LaO7YZr2 (Imma)
functional: PBE
remark: doubtful
hole eff. mass (directional harmonic avg.): 0.887 m_e

diamond-cubic Ge (001) surface (Fd-3m), H-capped slab of thickness 13.0 Å
functional: RPBE
remark: doubtful: it includes the strain energy of another functional's geometry
surface energy referenced to the bulk and molecular H2: 0.701 J/m²

TiH2, (101) film, about 8 Å thick
functional: PBE
cell length a: 3.202 Å
length of lattice vector b: 5.282 Å
thickness between the outermost atoms: 6.707 Å

GaO6Sr2V (Fm-3m), Cl-on-O substitution, 1/24 substitution
functional: PBE
total spin moment ms of the cell: 1 μB
largest on-site spin moment: 0.688 μB